{"compound": "SnGeSb₄Se₄Te₄", "space_group": "Cm", "method": "DFT-HSE06", "remark": "doubtful: it includes the strain energy of another functional's geometry", "mixing energy relative to GeSb₂Se₂Te₂ and SnSb₂Se₂Te₂ in the R3m structure [meV atom⁻¹]": 0.147}